- orthorhombic SrHf2N3 (Immm): DFT (r2SCAN) V/N 13.3 Å³ per atom
- Si13C14P (R3), (12-38) surface: DFT (r2SCAN) γ_surf 2.93 J m⁻²
- LiAgSc2S4 (Imma): DFT (r2SCAN) D_calc 3.68 g/cm3, ΔE vs. competing phases 22 meV atom⁻¹, atomisation energy per atom 4.74 eV atom⁻¹
- tetragonal La4Bi2Sb (I-42d): DFT-PBEsol formation enthalpy -1.02 eV atom⁻¹
- orthorhombic Hf2NbAl (Cmcm): r2SCAN, quasi-harmonic to first order mean linear thermal expansion coefficient at 300 K from r2SCAN 7.7 ppm/K, mean linear CTE (300–1000 K, r2SCAN) 8.2 ppm/K, r2SCAN-calculated mean Grüneisen constant at 300 K 1.40, constant-volume thermal pressure coefficient at 300 K from the r2SCAN functional 2.89 MPa/K
- rhombohedral CdGa2SiN4 (R-3), start: r²SCAN: GW (G₀W₀@r2SCAN) calculated band gap 3.35 eV
- rhombohedral Hf5Ta7C8 (R3m): DFT (r2SCAN) formation enthalpy -0.86 eV atom⁻¹
- ScGaO3 (P63cm), wavelength: 589: HSE06 with independent particles, at 589 nm HSE06 refractive index at 589 nm (for photon energies below the direct gap) 1.94, refractive-index anisotropy Δn at 589 nm from the HSE06 electronic structure (when below the direct energy gap) 0.018
- orthorhombic TlSn2Br5 (Pna21): r2SCAN+rVV10 magnetization M 0.00 μB/atom
- hexagonal Mo2Os2N (P-6m2): vdW-DF-cx formation enthalpy -0.32 eV atom⁻¹
- TlTmTe2 (R-3m): r2SCAN+rVV10 (remark: 4f moments left out) magnetization M 0.00 μB/atom
- Rb4Re2O9 (C2): DFT (r2SCAN) magnetization M 0.00 μB/atom
- tetragonal Ag2CdGeTe4 (I-42m): HSE06+D3 V/N 30.6 Å³ per atom
- rhombohedral ScSnS3 (R-3), start: r²SCAN, carriers: holes: G₀W₀@r2SCAN m_h* (G0W0, lightest direction) 0.46 m_e, hole mass m_h at the G_0W_0 level (max. over directions) 1.67 m_e, assured hole density-of-states effective mass (G0W0) 4.12 m_e, N_v*K* (holes, G_0W_0) 9.9, assured hole complexity factor (G0W0) 9.9
- cubic MgAu3 (Pm-3m): DFT (r2SCAN) degree of current spin polarization (negative when minority-spin dominated) 0.00 %, smallest principal value of the plasma frequency tensor 8.51 eV, intraband plasma frequency maximised over crystal directions 8.51 eV, resistivity–mean free path product 8.8 10⁻¹⁶ Ω m², resistivity–mean free path product along the most favorable axis 8.8 10⁻¹⁶ Ω m², resistivity × electron MFP, worst axis 8.8 10⁻¹⁶ Ω m²
- β-NaN3: r2SCAN, quasi-harmonic to first order r2SCAN-calculated mean Grüneisen constant at 300 K 1.22